DFT results

MgCd2Cl6 (P-31m), sheet, 2 layers by r2SCAN+D3(BJ) => electron affinity 3.63 eV
GeSi₃Sn₂ (Imm2, orthorhombic), (100) surface, 4.1 Å thick hydrogen-passivated film by HSE06@PBE => electron affinity 3.12 eV
Sb₂Te₃ (antimony telluride) (R3̄m, rhombohedral), 2D sheet, 2 monolayers by LAK => electron affinity 4.06 eV
ordered Mg₀.₅Zn₀.₅O (R3m, rhombohedral), (112̄0) surface, 6.5 Å thin film by PBE => electron affinity 3.67 eV
BaClPSn (R3m, rhombohedral), 2D sheet, 1-layer by HSE06 (remark: doubtful) => electron affinity 3.38 eV
YPtBi (F-43m), (110) surface, 9.5 Å film by PBE (remark: doubtful: the k-points may have missed a band edge, or a crossing of bands) => electron affinity 3.64 eV
Hf2SnS3Se3 (Cm), sheet, 2 layers by PBE0@PBE => electron affinity 4.93 eV
ordered Ge₀.₂₅Si₀.₇₅ (R3m, rhombohedral), (112̄0) surface, 11.6 Å thick hydrogen-passivated film by PBE => electron affinity 3.62 eV